Simulation summary

## a shorted capacitor of polar (Pca21) Hf0.5Zr0.5O2 (001) between W-ended WN(0001) electrodes, 8 cation planes thick, ordered alloy, NiAs-type WN strained to fit the film, abrupt single-domain model, polarization counted from cubic fluorite, planes counted from the interface that the polarization points away from
r2SCAN+rVV10 results
remark: not checked against measurements; the electrode is strained by up to 7.2%
Fermi-level density of states of cation layer 1: 0.032 per eV per cation
Fermi-level density of states of cation layer 2: 0.0020 per eV per cation
Fermi-level density of states of cation layer 3: 9.1e-05 per eV per cation
Fermi-level density of states of cation layer 4: 7.5e-06 per eV per cation
Fermi-level density of states of cation layer 5: 4e-05 per eV per cation
Fermi-level density of states of cation layer 6: 0.00041 per eV per cation

## a shorted capacitor of polar (Pca21) Hf0.5Zr0.5O2 (001) between V-ended VN(111) electrodes, 8 cation planes thick, ordered alloy, rock-salt VN strained to fit the film, abrupt single-domain model, polarization counted from cubic fluorite, planes counted from the interface that the polarization points away from
r2SCAN+rVV10 results
remark: not checked against measurements
Fermi-level density of states of cation layer 1: 0.10 per eV per cation
Fermi-level density of states of cation layer 2: 0.0045 per eV per cation
Fermi-level density of states of cation layer 3: 0.00045 per eV per cation
Fermi-level density of states of cation layer 4: 4e-05 per eV per cation
Fermi-level density of states of cation layer 5: 5.8e-05 per eV per cation
Fermi-level density of states of cation layer 6: 0.00063 per eV per cation

## a shorted capacitor of polar (Pca21) HfO2 (001) between Ta(110) electrodes, 8 cation planes thick, bcc Ta strained to fit the film, abrupt single-domain model, polarization counted from cubic fluorite, planes counted from the interface that the polarization points away from
r2SCAN+rVV10 results
remark: not checked against measurements
Fermi-level density of states of cation layer 1: 0.13 per eV per cation
Fermi-level density of states of cation layer 2: 0.0056 per eV per cation
Fermi-level density of states of cation layer 3: 0.00054 per eV per cation
Fermi-level density of states of cation layer 4: 4.6e-05 per eV per cation
Fermi-level density of states of cation layer 5: 7.9e-05 per eV per cation
Fermi-level density of states of cation layer 6: 0.0011 per eV per cation

## CoSi2/Al0.67Sc0.33N/CoSi2 stack in short circuit ((0001)-oriented wurtzite film, Si-terminated (111) electrodes), 8 cation planes thick, ordered alloy with zigzag chains of the rarer cation, fluorite-type CoSi2 strained to fit the film, abrupt single-domain model, polarized from bottom to top, with one N moved from the film's outermost layer into the electrode at the top interface, one per 83 Å², neutral cell, planes counted from the interface that the polarization points away from
r2SCAN+rVV10 results
remark: not checked against measurements; an electrode reconstructed
Fermi-level density of states of cation layer 1: 0.012 per eV per cation
Fermi-level density of states of cation layer 2: 0.0012 per eV per cation
Fermi-level density of states of cation layer 3: 0.00016 per eV per cation
Fermi-level density of states of cation layer 4: 6.2e-05 per eV per cation
Fermi-level density of states of cation layer 5: 0.00031 per eV per cation
Fermi-level density of states of cation layer 6: 0.0012 per eV per cation

## ferroelectric Pca2_1 Hf0.5Zr0.5O2(001) film sandwiched between Mo(110) electrodes under short-circuit conditions, 8 cation planes thick, ordered alloy, bcc Mo strained to fit the film, abrupt single-domain model, polarization counted from cubic fluorite, with 1/2 O removed and 1/2 F added for each outermost cation at its top interface, polarized toward the top interface, planes counted from the interface that the polarization points away from
r2SCAN+rVV10 results
remark: not checked against measurements
Fermi-level density of states of cation layer 1: 0.092 per eV per cation
Fermi-level density of states of cation layer 2: 0.0051 per eV per cation
Fermi-level density of states of cation layer 3: 0.00026 per eV per cation
Fermi-level density of states of cation layer 4: 2.3e-05 per eV per cation
Fermi-level density of states of cation layer 5: 5.1e-05 per eV per cation
Fermi-level density of states of cation layer 6: 0.00064 per eV per cation

## Pca21 HfO2(001) capacitor with SrO-terminated SrVO3(001) electrodes under short-circuit boundary conditions, 8 cation planes thick, cubic perovskite SrVO3 strained to fit the film, abrupt single-domain model, polarization counted from cubic fluorite, planes counted from the interface that the polarization points away from
r2SCAN+rVV10 results
remark: not checked against measurements; the electrode is strained by up to 7.2%
Fermi-level density of states of cation layer 1: 0.0021 per eV per cation
Fermi-level density of states of cation layer 2: 6.9e-05 per eV per cation
Fermi-level density of states of cation layer 3: 3.9e-06 per eV per cation
Fermi-level density of states of cation layer 4: 5.5e-07 per eV per cation
Fermi-level density of states of cation layer 5: 3e-06 per eV per cation
Fermi-level density of states of cation layer 6: 3.8e-05 per eV per cation

## IrAl(110)/FE-HfO2(001) (Pca2_1)/IrAl(110) junction at zero bias (short circuit), 8 cation planes thick, CsCl-type IrAl strained to fit the film, abrupt single-domain model, polarization counted from cubic fluorite, planes counted from the interface that the polarization points away from
r2SCAN+rVV10 results
remark: not checked against measurements
Fermi-level density of states of cation layer 1: 0.051 per eV per cation
Fermi-level density of states of cation layer 2: 0.0017 per eV per cation
Fermi-level density of states of cation layer 3: 0.00015 per eV per cation
Fermi-level density of states of cation layer 4: 8.1e-06 per eV per cation
Fermi-level density of states of cation layer 5: 2.1e-05 per eV per cation
Fermi-level density of states of cation layer 6: 0.00026 per eV per cation

## ZrN/Al0.75Sc0.25N/ZrN stack in short circuit ((0001)-oriented wurtzite film, Zr-terminated (111) electrodes), 8 cation planes thick, ordered alloy with zigzag chains of the rarer cation, rock-salt ZrN strained to fit the film, abrupt single-domain model, planes counted from the interface that the polarization points away from
r2SCAN+rVV10 results
remark: not checked against measurements
Fermi-level density of states of cation layer 1: 0.087 per eV per cation
Fermi-level density of states of cation layer 2: 0.012 per eV per cation
Fermi-level density of states of cation layer 3: 0.0021 per eV per cation
Fermi-level density of states of cation layer 4: 0.00026 per eV per cation
Fermi-level density of states of cation layer 5: 0.00016 per eV per cation
Fermi-level density of states of cation layer 6: 0.00093 per eV per cation

## short-circuited Ru/wz-Al0.86Sc0.14N/Ru heterostructure with all layers (0001)-oriented, 8 cation planes thick, ordered alloy with zigzag chains of the rarer cation, hcp Ru strained to fit the film, abrupt single-domain model, planes counted from the interface that the polarization points away from
r2SCAN+rVV10 results
remark: not checked against measurements
Fermi-level density of states of cation layer 1: 0.015 per eV per cation
Fermi-level density of states of cation layer 2: 0.0012 per eV per cation
Fermi-level density of states of cation layer 3: 0.00013 per eV per cation
Fermi-level density of states of cation layer 4: 2.9e-05 per eV per cation
Fermi-level density of states of cation layer 5: 0.00012 per eV per cation
Fermi-level density of states of cation layer 6: 0.00076 per eV per cation

## a shorted capacitor of polar (Pca21) ZrO2 (001) between VO2-ended SrVO3(001) electrodes, 8 cation planes thick, cubic perovskite SrVO3 strained to fit the film, abrupt single-domain model, polarization counted from cubic fluorite, planes counted from the interface that the polarization points away from
r2SCAN+rVV10 results
remark: not checked against measurements; the electrode is strained by up to 6.3%; an electrode reconstructed
Fermi-level density of states of cation layer 1: 0.042 per eV per cation
Fermi-level density of states of cation layer 2: 0.0016 per eV per cation
Fermi-level density of states of cation layer 3: 0.00015 per eV per cation
Fermi-level density of states of cation layer 4: 1.7e-05 per eV per cation
Fermi-level density of states of cation layer 5: 2.3e-05 per eV per cation
Fermi-level density of states of cation layer 6: 0.00028 per eV per cation

## short-circuited Re/wz-GaN/Re heterostructure with all layers (0001)-oriented, 8 cation planes thick, hcp Re strained to fit the film, abrupt single-domain model, planes counted from the interface that the polarization points away from
r2SCAN+rVV10 results
remark: not checked against measurements
Fermi-level density of states of cation layer 1: 0.026 per eV per cation
Fermi-level density of states of cation layer 2: 0.0020 per eV per cation
Fermi-level density of states of cation layer 3: 0.00026 per eV per cation
Fermi-level density of states of cation layer 4: 7.1e-05 per eV per cation
Fermi-level density of states of cation layer 5: 0.00024 per eV per cation
Fermi-level density of states of cation layer 6: 0.0022 per eV per cation

## P4mm KNbO3(001) slab between two IrO2-terminated SrIrO3(001) electrodes held at the same potential, 17 cation planes thick, ending in KO, cubic perovskite SrIrO3 strained to fit the film, abrupt single-domain model, planes counted from the interface that the polarization points away from
r2SCAN+rVV10 results
remark: not checked against measurements
Fermi-level density of states of cation layer 1: 0.025 per eV per cation
Fermi-level density of states of cation layer 2: 0.022 per eV per cation
Fermi-level density of states of cation layer 3: 0.0019 per eV per cation
Fermi-level density of states of cation layer 4: 0.00091 per eV per cation
Fermi-level density of states of cation layer 5: 3.6e-05 per eV per cation
Fermi-level density of states of cation layer 6: 6.1e-05 per eV per cation

## ferroelectric Pca2_1 Hf0.5Zr0.5O2(111) film sandwiched between Ru(0001) electrodes under short-circuit conditions, 6 cation planes thick, ordered alloy, hcp Ru strained to fit the film, abrupt single-domain model, polarization counted from cubic fluorite, with Nb in place of all the outermost cations and 1/2 O added for each outermost cation at its top interface, polarized toward the top interface, planes counted from the interface that the polarization points away from
r2SCAN+rVV10 results
remark: not checked against measurements; the film became distorted at an interface
Fermi-level density of states of cation layer 1: 0.082 per eV per cation
Fermi-level density of states of cation layer 2: 0.0047 per eV per cation
Fermi-level density of states of cation layer 3: 0.00023 per eV per cation
Fermi-level density of states of cation layer 4: 0.00036 per eV per cation
Fermi-level density of states of cation layer 5: 0.0072 per eV per cation
Fermi-level density of states of cation layer 6: 0.18 per eV per cation

## ferroelectric Pca2_1 Hf0.5Zr0.5O2(001) film sandwiched between Pt(110) electrodes under short-circuit conditions, 8 cation planes thick, ordered alloy, fcc Pt strained to fit the film, abrupt single-domain model, polarization counted from cubic fluorite, polarized from bottom to top, with one O moved from the film's outermost layer into the electrode at the top interface, one per 79 Å², neutral cell, planes counted from the interface that the polarization points away from
r2SCAN+rVV10 results
remark: not checked against measurements; the electrode is strained by up to 5.7%; an electrode reconstructed; the defect is spread over several sites
Fermi-level density of states of cation layer 1: 0.035 per eV per cation
Fermi-level density of states of cation layer 2: 0.0029 per eV per cation
Fermi-level density of states of cation layer 3: 0.00016 per eV per cation
Fermi-level density of states of cation layer 4: 1.3e-05 per eV per cation
Fermi-level density of states of cation layer 5: 1.8e-05 per eV per cation
Fermi-level density of states of cation layer 6: 0.00022 per eV per cation

## polar Pca2_1 HfO2(001) slab between the Ta faces of two TaN(111) electrodes shorted together, 8 cation planes thick, rock-salt TaN strained to fit the film, abrupt single-domain model, polarization counted from cubic fluorite, planes counted from the interface that the polarization points away from
r2SCAN+rVV10 results
remark: not checked against measurements; an electrode reconstructed
Fermi-level density of states of cation layer 1: 0.19 per eV per cation
Fermi-level density of states of cation layer 2: 0.0094 per eV per cation
Fermi-level density of states of cation layer 3: 0.00056 per eV per cation
Fermi-level density of states of cation layer 4: 7e-05 per eV per cation
Fermi-level density of states of cation layer 5: 7.7e-05 per eV per cation
Fermi-level density of states of cation layer 6: 0.0010 per eV per cation

## P4mm BaTiO3(001) slab between two SrO-terminated SrRuO3(001) electrodes held at the same potential, 13 cation planes thick, ending in TiO2, cubic perovskite SrRuO3 strained to fit the film, abrupt single-domain model, planes counted from the interface that the polarization points away from
r2SCAN+rVV10 results
remark: not checked against measurements
Fermi-level density of states of cation layer 1: 0.045 per eV per cation
Fermi-level density of states of cation layer 2: 0.0015 per eV per cation
Fermi-level density of states of cation layer 3: 0.0020 per eV per cation
Fermi-level density of states of cation layer 4: 3.8e-05 per eV per cation
Fermi-level density of states of cation layer 5: 0.00013 per eV per cation
Fermi-level density of states of cation layer 6: 1.9e-06 per eV per cation